Computed values

crystal & symmetry & method & calculated direct gap E$_g$,dir [eV] \\
\hline
Rb$_2$TaNbO$_6$ (rubidium tantalum niobium oxide) & Fm$\bar{3}$m & r2SCAN meta-GGA & 2.117 \\